First-principles data

Within r2SCAN+U, SrPbMn2Si2O9 [Pca2_1] is found to have a calculated bandgap of 1.83 eV.